Computed values

| Crystal | Space group | Case | Functional | Remark | Result |
|---|---|---|---|---|---|
| m-HfO2 | - | P dopant on an O site, on the O site with 4 Hf neighbours at a mean 2.20 Å, net spin 1 μB at charge +4 and 0 μB at charge +3 | HISS | it has rearranged away from the named sites; one charge is never the lowest (negative U); an unsure charge correction; the host also self-traps holes; such values missed their lab check | vertical optical emission energy, defect to valence band, charge +3 before capture 1.20 eV; E_abs for hole photoemission to the valence band from q = +4 (vertical) 3.28 eV |
| beta-Ga2O3 | C2/m | vacancy of O next to interstitial H, on the O site with 3 Ga neighbours at a mean 1.91 Å, net spin 1 μB at charge +2 and 0 μB at charge +1, in a metastable form at charge +1 | DD-r2SCAN | one charge is never the lowest (negative U); the pair isn't bound at some charges; the host also self-traps holes; such barriers missed their lab check, and real ones can be far lower | classical barrier for hole capture at charge state +1 (configuration-coordinate diagram) 0.54 eV; hole capture barrier from Marcus theory (initial charge state +1) 0.51 eV |
| a parallel bilayer of MoS2 sliding from AbA BcB to AbA CaC stacking | - | under a vertical pressure of 1 GPa, sites lettered from the bottom, anions in capitals | optB86b-vdW | not checked against measurements; sensitive to the choice of valence shells | shear domain-wall energy per unit length in the FK model 1.107 eV/nm; tensile DW energy (FK model) 1.789 eV/nm; tensile domain wall width (Frenkel-Kontorova model) 5.39 nm |
| m-ZrO2 | - | pair made of an O vacancy and a Zr vacancy, charge -1, spin 1/2, on the O site with 3 Zr at a mean 2.09 Å, about C1 symmetry, nucleus: Zr with 7 O at 2.06 to 2.26 Å, 2.22 Å from the atom with the most spin | HSE06 hybrid DFT | this charge is never the stable one; the isotropic part lacks core polarization | ⁹¹Zr anisotropic hyperfine coupling constant b (A∥ = a + 2b) 0.28 MHz |
| step Rh(c-CCHCHCHCH)(C2H4)2(ad) → Rh(C2H4)2(ad) + c-CCHCHCHCH(ad) at the Al/Rh-terminated (110) face of RhAl | - | - | rev-vdW-DF2 | this method puts whole depositions too far uphill | reaction energy for separately adsorbed reactants and products -0.02 eV |
| pristine Ru(0001) | - | reaction [C2H3O2]* + Ru(dmpd)2 → dmpd* + [C2H3O2]Ru(dmpd)* (Ru(dmpd)2 = bis(2,4-dimethylpentadienyl)ruthenium) at a full inhibitor layer of acetic acid (bound by AcOH → C2H3O2* + ½ H2; 7.6 per nm²), 1.57 nm² cell | r2SCAN+rVV10 | not checked against measurements; a surface atom is drawn up, over an unknown barrier; from a constrained structure, not a true saddle; its electronic state is in doubt | transition-state energy relative to the separated reactants 8.00 eV; activation energy from the adsorbed state 8.52 eV |
| tetragonal (P42/nmc) HfO2 with Sc on 12.5% of the cation sites and Nb on 12.5% of the cation sites | - | stress-free, one quasi-random Hf24Sc4Nb4O64 cell | r2SCAN+rVV10 | - | effective coordination number of scandium 6.3; average bond length of Sc 2.152 Å; effective coordination number of hafnium 6.6; average bond length of Hf 2.131 Å; effective coordination number of niobium 5.0; average bond length of Nb 1.962 Å |
| free-standing 1T-HfS2 monolayer with Sn at the Hf site | - | - | dielectric-dependent range-separated hybrid r2SCAN | - | stable charge state at midgap Fermi level 0.00 e; most positive stable charge state 0.00 e; lowest stable charge state -2 e |
| Hf0.5Zr0.5O2 (polar orthorhombic Pca2₁) doped with Fe on 6.25% of the cation sublattice and charge-balanced by vacancies on 1.56% of O sites | - | stress-free, one quasi-random Hf15Zr15Fe2O63 cell, uniform polarization reversal through the tetragonal structure | r2SCAN+rVV10 | this method missed its lab check; the tetragonal structure is distorted; real films switch at far lower fields | E_c (intrinsic, max. path slope, forward) 11.8 MV/cm; intrinsic switching field from the maximum slope of the energy path, backward 10.9 MV/cm |
| quartz (SiO2) | P3_221 | O vacancy, charge -1, spin 1/2, about C1 symmetry, nucleus: O with 2 Si at 1.61 Å, 3.88 Å from the atom with the most spin | PBEsol on HSE06 geometries | a lower, rearranged state exists | ¹⁷O isotropic hyperfine coupling constant -6.91 MHz; ¹⁷O anisotropic HFCC A_aniso (A∥ = A_iso + 2A_aniso) -0.38 MHz; ¹⁷O quadrupolar coupling constant C_Q -5.28 MHz; net unpaired spin inside the atomic Voronoi polyhedron 0.014 electrons |
| Sc-doped wurtzite GaN with Sc on 8.33% of cation sites | - | stress-free, one quasi-random Ga44Sc4N48 cell | r2SCAN+rVV10 | this method missed its lab check | ε_∞ perpendicular to c 5.49; ε_zz^∞ (z ∥ c) 5.65 |
| CoIn3 | P4_2/mnm | r2SCAN structure | r2SCAN+SOC | - | ρ₀λ product along a (constant mean free path approximation) 45.6 ×10⁻¹⁶ Ω m²; ρ₀λ product along c (constant mean free path approximation) 37.0 ×10⁻¹⁶ Ω m²; resistivity-mean free path product ρλ in the constant-λ approximation (from the orientationally averaged conductivity) 42.3 ×10⁻¹⁶ Ω m² |
| CH3C/NiSi2(111) adlayer system with Si termination | - | 1.15 nm² cell | rev-vdW-DF2 | lies above a mixture of thinner and denser layers in rev-vdW-DF2 | work function Φ at 1.7 nm⁻² 4.44 eV; adsorbate Bader charge, averaged over the adlayer, at 1.7 adsorbates/nm² -1.38 e; work function Φ at 2.6 nm⁻² 4.30 eV; adsorbate Bader charge, averaged over the adlayer, at 2.6 adsorbates/nm² -1.39 e |
| a-In-Ga-O (cation ratio In:Ga = 1:1) | - | O atom (neighbours In at 2.09 Å (which has 6 O), In at 2.10 Å (6 O), In at 2.13 Å (5 O)), defect-free, quenched sample 3, 1 eV broadening, energy scale calibrated to ZnO's measured peak | r2SCAN with a full core hole | not checked against measurements; a learned potential made the glass | O K-edge absorption intensity at the top of peak 1 of 3 (as a cross section) 1.19 Mb; oxygen K-edge photoabsorption cross section at peak 2 of 3 0.86 Mb; O K-edge XANES peak cross-section (peak 3 of 3) 0.50 Mb |
| InGaZnO4 in a low-density amorphous state at 5.53 g/cm³ | - | O atom (bonded to 2 In and 2 Zn; 2.67 Å from the defect) at an O vacancy holding two H (charge 0; as two H on metals; the missing O was bonded to 4 In; nearest metals In at 2.1 Å, In at 2.3 Å, In at 2.3 Å, In at 2.5 Å and Zn at 3.5 Å) | r2SCAN meta-GGA | such values missed their lab check; a learned potential made the glass; the structure isn't a minimum in HSE06 | ¹⁷O quadrupolar coupling constant C_Q 1.62 MHz; EFG asymmetry parameter η 0.74 |
| a-In-Zn-O (cation ratio In:Zn = 1:3) | - | O atom (bonded to 4 Zn; 3.09 Å from the defect) at an O vacancy holding one H (charge -1; as H on metal; the missing O was bonded to 4 Zn; nearest metals Zn at 1.3 Å, Zn at 1.7 Å, Zn at 1.7 Å, Zn at 2.8 Å and In at 3.3 Å) | HSE06 on r2SCAN geometries | such values missed their lab check; a learned potential made the glass; it may ionize in a larger cell; metals trap two of the electrons, and in HSE06 such forms are almost never as stable as charge +1; includes a lasting rearrangement of the glass | ¹⁷O quadrupolar coupling constant C_Q 2.13 MHz |